Simulation summary

Within r²SCAN, ordered W0.75Mo0.25O3 (space group I4mm) is found to have a unit-cell edge length a of 7.511 angstrom, a cell parameter along the c axis of 7.964 angstrom, a D_calc of 6.206 g/cm^3, an average nearest-neighbor distance ⟨dNN⟩ of 1.820 angstrom, a shortest W nearest-neighbour distance of 1.740 angstrom and a longest center-to-vertex distance in the W coordination polyhedron of 1.903 angstrom.